DFT results

At the r2SCAN+rVV10 with HSE06 band edges level, a Cl-on-S substitution in B1 PbS (Δμi = 0 for all elements, relative to the elemental phases) (remark: not checked against measurements) shows a formation energy with the Fermi level at midgap of -0.86 eV and a most stable charge state with the Fermi level at midgap of 1 e.
According to HSE06 ΔSCF on r2SCAN geometries, N on O's site next to S on O's site in beta-Ga2O3 (space group C2/m) (charge +3, on the O site with 3 Ga at 1.84 to 1.94 Å, atom: O with 1 S at 1.66 Å and 2 Ga at 1.93 to 2.26 Å, 1.7 Å from the defect) (remark: such values missed their lab check) has an O 1s BE shift referenced to the same crystallographic site in the pristine host of 2.63 eV and an O 1s core-level binding energy shift relative to the average over O sites in the perfect crystal of 2.40 eV.
According to optB88-vdW//rev-vdW-DF2, the elementary step Ti(CH2)* → Ti* + CH2* on the Si/Ti-terminated Ti5Si3(0001) slab (remark: this method puts whole depositions too far uphill; the program warned about an electronic state) has a ΔrE for separately adsorbed species of -0.28 eV.
At the RPBE//rev-vdW-DF2 level, the reaction Rh(MeCp)(chd)* → Rh(MeCp)* + chd* on Rh(111) precovered with 1.3 (MeCp) per nm² (1.57 nm² cell, chd: 1,3-cyclohexadiene) (remark: the barrier may be too high, as the path starts above the reactants' lowest state; the saddle is mainly another motion than the bond's breaking; the reactant is unbound in this method, so this means little) shows an activation energy from the adsorbed reactant of 1.67 eV.
At the r2SCAN+rVV10 level, antipolar o-Hf0.25Zr0.75O2 (Pbca) with Ti substituted at 3.12% of the cation sites (no applied stress, one SQS realization with cell contents Zr24Hf7TiO64) (remark: not checked against measurements) shows a relative energy (polar Pca2_1 phase = 0) of -13.7 meV per formula unit.
At the optB88-vdW//rev-vdW-DF2 level, SiH2I2* → SiH2I* + I* on the Si-terminated NiSi2(111) surface with 1.7 PF3/nm² preadsorbed (A = 1.15 nm²) (remark: the same calculation in rev-vdW-DF2 missed its lab check on clean surfaces' barriers; only an estimate, as no saddle converged; it binds differently on the clean surface) shows a transition-state energy relative to that on the clean surface, both referenced to the gas phase of -0.23 eV.
According to TASK on r2SCAN geometries, cubic In2O3 (space group Ia-3) in which Sb replaces 1.56% of the In atoms (4.8×10²⁰ cm⁻³) (charge-neutral periodic doping, site bonded to 6 oxygen atoms, cell fixed to the undoped r2SCAN lattice, no spin-orbit interaction) (remark: not checked against measurements; the Fermi level is uncertain) has a height of the Fermi level above the conduction band bottom of 1.085 eV.
At the r2SCAN with semicore states level, an In atom (bonded to 6 O at 2.10 to 2.46 Å) in a-In-Ga-O (cation ratio In:Ga = 3:1) (quenched sample no. 5, free of defects) (remark: such values missed their lab check, which had only other elements; a learned potential made the glass; the sign means little, as η is near 1) shows a ¹¹⁵In nuclear quadrupole coupling constant (C_Q) of -211 MHz.
At the rev-vdW-DF2//r2SCAN+rVV10 level, ClF3 adsorbed on the hydroxylated bixbyite Y2O3 (111) surface (3.1 bridging OH nm⁻²) (adsorbed as the whole molecule, 0.52 per square nanometre) (remark: not checked against measurements; at best metastable, as a reacted form is lower in r2SCAN+rVV10) shows an adsorption energy E_ads (negative = exothermic) of -2.32 eV.
At the PBEsol on HSE06 geometries level, a Cr-on-Zr substitution in baddeleyite (ZrO2) (charge 0, spin 1, about C1 symmetry, nucleus: Zr with 7 O at 2.06 to 2.28 Å, 3.27 Å from the atom with the most spin) shows a site spin magnetisation (Voronoi-cell integration) of 0.009 electrons.
At the ωB97M-V/C-PCM//B3LYP-D4 level, OH⁻-induced rupture of the Si-O linkage in the Si(OSiH3)2(OH)-OH cluster (a model of SiO2) in aqueous solution (3 additional explicit H₂O, etchant at 1 mol L⁻¹, associative reaction path) (remark: this method missed its lab check) shows a Gibbs free energy of association of the separated reactants into the reactant complex at 25 °C of -16.4 kJ mol⁻¹, a free energy of TS1 (Si–O formation with H transfer) relative to the isolated reactants at 25 °C of 37.0 kJ mol⁻¹, a Gibbs energy of the addition intermediate at 25 °C measured from the isolated reactants of 2.3 kJ mol⁻¹, a free-energy change from the separated reactants to the second transition state (Si–O bond scission accompanied by hydrogen transfer) at 25 °C of 35.6 kJ mol⁻¹ and a Gibbs free energy change from the separated reactants to the product complex at 25 °C of -15.3 kJ mol⁻¹.
At the HISS level, C interstitial near the nitrided SiO2/4H-SiC interface on the polar (0001) and (000-1) faces (1.8 Å into the amorphous SiO2 from interface 1, the Si face, (0001), of 4H-SiC against nitrided SiO2, bonded to 1 C + 1 H at charge +2, bonded to 1 C + 2 Si at charge -2) (remark: one site in one model; one charge is only metastable; the defect moves or rebonds away from this site; the same calculation in HSE06 missed its lab check) shows an Et − Ev (0/-1), 4H-SiC of 3.69 eV.